First-principles data

## W3Se5S in C2/m, temperature: 300, bands: hse06, carriers: holes, doping: 19
AMSET without the carriers' screening of phonons (r2SCAN's bands fitted to HSE06's, with spin-orbit coupling) results
fraction of hole scattering due to polar phonons in the pure crystal at 300 K: 34 %
hole POP scattering rate at 300 K (undoped crystal): 1.2 per ps
p-type Seebeck coefficient S (10¹⁹ cm⁻³, 300 K, AMSET): 304 μV/K

## Al4GeSb2Te in I-42m, No. 121
AMSET without the carriers' screening of phonons (r2SCAN's bands fitted to HSE06's, with spin-orbit coupling) results
fraction of hole scattering due to polar phonons in the pure crystal at 300 K: 83 %
p-type power factor anisotropy at 300 K (AMSET, best-axis peak over worst-axis value at the same doping): 1.0
maximum p-type power factor along the best axis at 300 K from AMSET: 15.7 μW/(cm K²)
σ (p = 10¹⁹ cm⁻³, 300 K, AMSET): 179 S/cm
μh (p = 10¹⁹ cm⁻³, 300 K, AMSET): 112 cm²/Vs

## Nb2Pd3Se8 in Pbam, No. 55
AMSET without the carriers' screening of phonons (r2SCAN's bands fitted to HSE06's, with spin-orbit coupling) results
fraction of hole scattering due to polar phonons in the pure crystal at 300 K: 81 %
p-type power factor anisotropy at 300 K (AMSET, best-axis peak over worst-axis value at the same doping): 16.2
maximum p-type power factor along the best axis at 300 K from AMSET: 32.7 μW/(cm K²)
σ (p = 10¹⁹ cm⁻³, 300 K, AMSET): 34 S/cm
μh (p = 10¹⁹ cm⁻³, 300 K, AMSET): 21 cm²/Vs

## Ag2CdSiS4 in I-42m, No. 121
AMSET without the carriers' screening of phonons (r2SCAN's bands fitted to HSE06's, with spin-orbit coupling) results
fraction of hole scattering due to polar phonons in the pure crystal at 300 K: 83 %
p-type power factor anisotropy at 300 K (AMSET, best-axis peak over worst-axis value at the same doping): 22.5
maximum p-type power factor along the best axis at 300 K from AMSET: 7.0 μW/(cm K²)
σ (p = 10¹⁹ cm⁻³, 300 K, AMSET): 15 S/cm
μh (p = 10¹⁹ cm⁻³, 300 K, AMSET): 9 cm²/Vs

## Ba2CuScO4 in P4/mmm
AMSET without the carriers' screening of phonons (r2SCAN's bands fitted to HSE06's, with spin-orbit coupling) results
fraction of hole scattering due to polar phonons in the pure crystal at 300 K: 98 %
p-type power factor anisotropy at 300 K (AMSET, best-axis peak over worst-axis value at the same doping): 3.9
maximum p-type power factor along the best axis at 300 K from AMSET: 7.1 μW/(cm K²)
σ (p = 10¹⁹ cm⁻³, 300 K, AMSET): 8 S/cm
μh (p = 10¹⁹ cm⁻³, 300 K, AMSET): 5 cm²/Vs

## CsCuO2 in Cmcm, No. 63
AMSET without the carriers' screening of phonons (r2SCAN's bands fitted to HSE06's, with spin-orbit coupling) results
fraction of hole scattering due to polar phonons in the pure crystal at 300 K: 99 %
p-type power factor anisotropy at 300 K (AMSET, best-axis peak over worst-axis value at the same doping): 9.5
maximum p-type power factor along the best axis at 300 K from AMSET: 4.7 μW/(cm K²)
σ (p = 10¹⁹ cm⁻³, 300 K, AMSET): 1 S/cm
μh (p = 10¹⁹ cm⁻³, 300 K, AMSET): 1 cm²/Vs

## AgCuCdSiS4 in I-4, No. 82
AMSET without the carriers' screening of phonons (r2SCAN's bands fitted to HSE06's, with spin-orbit coupling) results
fraction of hole scattering due to polar phonons in the pure crystal at 300 K: 93 %
p-type power factor anisotropy at 300 K (AMSET, best-axis peak over worst-axis value at the same doping): 2.6
maximum p-type power factor along the best axis at 300 K from AMSET: 12.0 μW/(cm K²)
σ (p = 10¹⁹ cm⁻³, 300 K, AMSET): 18 S/cm
μh (p = 10¹⁹ cm⁻³, 300 K, AMSET): 11 cm²/Vs

## natisite-type lithium titanium silicate
AMSET without the carriers' screening of phonons (r2SCAN's bands fitted to HSE06's, with spin-orbit coupling) results
fraction of hole scattering due to polar phonons in the pure crystal at 300 K: 100 %
p-type power factor anisotropy at 300 K (AMSET, best-axis peak over worst-axis value at the same doping): 2.6
maximum p-type power factor along the best axis at 300 K from AMSET: 0.8 μW/(cm K²)
σ (p = 10¹⁹ cm⁻³, 300 K, AMSET): 4 S/cm
μh (p = 10¹⁹ cm⁻³, 300 K, AMSET): 3 cm²/Vs